Calculated properties

| crystal | symmetry | system | functional | remark | defect formation energy [eV] |
|---|---|---|---|---|---|
| TiCo$_6$Al$_5$ | Cmmm | neutral Al vacancy (V$_\text{Al}$) (site 2 of 3), 36-atom cell, from the pure elements | DFT-r2SCAN | - | 3.14 |
| SrGeP$_2$O$_8$ | C2/c | neutral interstitial P (P$_\text{i}$), 48-atom cell, from the pure elements | MACE-MPA-0 (machine-learned potential) | - | 3.51 |
| IrCuAl$_2$ | Cmme | neutral Al antisite on the Ir site (Al$_\text{Ir}$), 32-atom cell, from the pure elements | DFT-HSE06 | doubtful: it includes the strain energy of another functional's geometry | 5.17 |
| ordered CsLi$_2$As$_{0.5}$Sb$_{0.5}$ | Pmm2 | neutral Cs vacancy (V$_\text{Cs}$) (16-fold site), 32-atom cell, from the pure elements | r2SCAN+D3(BJ) | doubtful: it includes the strain energy of another functional's geometry | 1.97 |
| Ca$_3$AuIn$_3$Ge$_2$ | P31m | neutral interstitial H (H$_\text{i}$), 27-atom cell, from the pure elements | DFT-PBEsol | - | 0.35 |
| Ru$_2$Ni$_3$CuAl$_6$ | P4mm | neutral Ni antisite on the Cu site (Ni$_\text{Cu}$), 48-atom cell, from the pure elements | DFT-r2SCAN | - | -0.75 |
| Han purple (BaCuSi$_2$O$_6$) | I4/mmm | neutral Cu antisite on the Si site (Cu$_\text{Si}$), 40-atom cell, from the pure elements | DFT-HSE06 | doubtful: it includes the strain energy of another functional's geometry | 9.94 |
| RuRh$_2$Co | P4/mmm | neutral Rh vacancy (V$_\text{Rh}$), 32-atom cell, from the pure elements | optB86b-vdW | doubtful: it includes the strain energy of another functional's geometry | 2.63 |
| Pb$_3$SeTe$_2$ | P$\bar{1}$ | neutral interstitial Te (Te$_\text{i}$), 24-atom cell, from the pure elements | PET-OMAD-S (machine-learned potential) | - | 1.77 |
| Y$_6$AlSb$_2$ | P$\bar{6}$2m | neutral Al antisite on the Sb site (Al$_\text{Sb}$), 27-atom cell, from the pure elements | DFT (LDA) | doubtful: it includes the strain energy of another functional's geometry | 1.97 |
| Mg$_3$Pd$_{12}$Al | P4/mmm | neutral Mg vacancy (V$_\text{Mg}$) (site 1 of 2), 32-atom cell, from the pure elements | r2SCAN+rVV10 | - | 3.21 |
| In$_5$AlP$_5$As | Pm | neutral In vacancy (V$_\text{In}$) (site 1 of 5), 24-atom cell, from the pure elements | DFT-PBEsol | - | 3.03 |